DFT results

Within LAK ΔSCF on r2SCAN geometries, a Ga atom (neighbours O at 1.83, 1.85 and 1.94 Å; H at 1.59 Å; nearest metal Ga at 3.02 Å; 1.59 Å from the defect) at an O vacancy holding one H (charge +1; as H on metal; the missing O was bonded to 2 Ga and 1 Zn; nearest metals Ga at 1.8 Å, Zn at 2.0 Å, Ga at 2.7 Å, Zn at 3.1 Å and Zn at 3.6 Å) in InGaZnO4 in a low-density amorphous state at 5.24 g/cm³ (remark: not checked against measurements; a learned potential made the glass; without the cell's charged background, about 0.2 eV higher per unit of positive charge) is found to have a Ga 2p binding energy relative to the average for gallium in the defect-free film of 0.27 eV.